Calculated properties

We ran LDA on Pt3Au [Pm-3m] and found that its density of electronic states g(E) within roughly 0.2 eV on either side of the Fermi level is 1.017 states/eV per atom. We ran PET-OMat-S (machine-learned potential) on CaLuB6C6 [R3m] (remark: doubtful: it relaxed to a cell whose proportions differ from the given one's by over 8%; without LO-TO splitting) and found that its highest phonon wavenumber at q = 0 (without LO–TO splitting) is 1158 1/cm. When WMo2GeSi5 [Cm] (-3.6% uniaxial deformation along [010]) is calculated with PBEsol, the density of electronic states g(E) within roughly 0.2 eV on either side of the Fermi level is 0.105 states/eV per atom, the E(ε) − E(0) is 26.18 meV/atom and the uniaxial stress σ (positive in tension) is -17.50 GPa. We ran PBEsol on Zr4Al2SbP [Pm] (+3% biaxial strain in the (001) plane, other dimensions held) and found that its nearest-neighbor distance averaged over all atoms is 2.729 Å, its minimum first-shell distance around P is 2.586 Å and its maximum first-shell bond length around phosphorus is 3.031 Å.